Q: What does HSE06 hybrid DFT give for the (001) surface of Ti2TaGe6 (C222) (6.7 Å film) (remark: doubtful: it includes the strain energy of another functional's geometry)?
A: The E_surf is 1.80 J m⁻².

Q: What does r2SCAN meta-GGA give for a (1 1 0) slab of Sc4PdIn3 (P4/mmm, No. 123) (11.6 Å thick film)?
A: The E_surf is 1.10 J m⁻².

Q: What does DFT (PBEsol) give for the (100) surface of Pu2Pt2In (P4/mbm) (7.6 Å film) (remark: not the ground state)?
A: The E_surf is 1.50 J m⁻².

Q: What does OFR2 give for a (1 1 0) slab of Pd8Au2Te (C2/m, No. 12) (11.6 Å thick film) (remark: doubtful: it includes the strain energy of another functional's geometry)?
A: The E_surf is 1.54 J m⁻².

Task: estimate the r2SCAN meta-GGA result for a (11-20) slab of Sn5STe4 (R-3m, No. 166) (4.4 Å thick film) (remark: doubtful: it includes the strain energy of another functional's geometry).
Answer: E_surf 0.15 J m⁻²

Task: estimate the PBEsol+SOC result for the (110) surface of MgCoAs (Pnma) (5.0 Å film) (remark: doubtful: it includes the strain energy of another functional's geometry).
Answer: E_surf 1.51 J m⁻²

Task: estimate the r2SCAN meta-GGA result for the (110) surface of TaNbVW (F-43m) (6.7 Å film).
Answer: E_surf 2.75 J m⁻²

Q: What does HISS give for a (1 0 0) slab of TlHgCl3 (Pnma, No. 62) (9.1 Å thick film) (remark: doubtful: it includes the strain energy of another functional's geometry)?
A: The E_surf is 0.15 J m⁻².

Q: What does r²SCAN+SOC give for a (11-20) slab of Hf3TiP4 (P3m1, No. 156) (7.2 Å thick film) (remark: doubtful: it includes the strain energy of another functional's geometry)?
A: The E_surf is 1.78 J m⁻².

Q: What does r2SCAN meta-GGA give for a (1 0 1) slab of Rb2TeBr6 (I4/m, No. 87) (6.2 Å thick film)?
A: The E_surf is 0.07 J m⁻².

Task: estimate the r2SCAN meta-GGA result for the (001) surface of RbZnI3 (C2/m) (11.7 Å film).
Answer: E_surf 0.06 J m⁻²

Q: What does PET-MAD-S 1.6 (machine-learned potential) give for a (0 1 0) slab of β-SrHN (9.7 Å thick film)?
A: The E_surf is 0.88 J m⁻².

Q: What does HISS give for a (10-10) slab of Mn2Ge (P63/mmc, No. 194) (14.2 Å thick film) (remark: doubtful: it includes the strain energy of another functional's geometry)?
A: The E_surf is 0.21 J m⁻².

Task: estimate the DFT-LDA result for a (1 0 0) slab of YScSb (P4/nmm, No. 129) (4.3 Å thick film) (remark: doubtful: it includes the strain energy of another functional's geometry).
Answer: E_surf 1.37 J m⁻²

Q: What does HSE06 hybrid DFT give for a (1 1 0) slab of WPt3Cu2 (P4/mmm, No. 123) (7.8 Å thick film) (remark: doubtful: it includes the strain energy of another functional's geometry)?
A: The E_surf is 2.24 J m⁻².

Q: What does r2SCAN meta-GGA give for the (010) surface of Ga2Al2NP3 (Cm) (9.1 Å film) (remark: doubtful: the cell isn't fully relaxed)?
A: The E_surf is 0.78 J m⁻².

Q: What does PBEsol+SOC give for the (100) surface of Tb2Ni2Sn (P4/mbm) (7.2 Å film)?
A: The E_surf is 1.48 J m⁻².

Task: estimate the r2SCAN meta-GGA result for a (11-20) slab of CaMgAu4In2 (R-3m, No. 166) (9.5 Å thick film).
Answer: E_surf 0.75 J m⁻²

Task: estimate the r2SCAN meta-GGA result for a (10-10) slab of Sc6MoAs2 (P-62m, No. 189) (6.3 Å thick film).
Answer: E_surf 1.06 J m⁻²

Task: estimate the MACE-MPA-0 (machine-learned potential) result for the (110) surface of VMnRuZn (F-43m) (4.2 Å film).
Answer: E_surf 1.72 J m⁻²

Task: estimate the optB86b-vdW result for a (0 0 1) slab of CsInBr2 (C2/c, No. 15) (16.7 Å thick film) (remark: doubtful: it includes the strain energy of another functional's geometry).
Answer: E_surf 0.16 J m⁻²

Task: estimate the DFT (PBEsol) result for a (0 0 1) slab of MgY2F8 (C2/m, No. 12) (8.6 Å thick film).
Answer: E_surf 0.64 J m⁻²

Task: estimate the HSE06 hybrid DFT result for a (10-11) slab of CaHfO3 (R-3, No. 148) (9.1 Å thick film).
Answer: E_surf 1.34 J m⁻²

Q: What does HSE06 hybrid DFT give for a (1 1 0) slab of Mg4Ga2N (I41/amd, No. 141) (6.0 Å thick film) (remark: doubtful: it includes the strain energy of another functional's geometry)?
A: The E_surf is 1.20 J m⁻².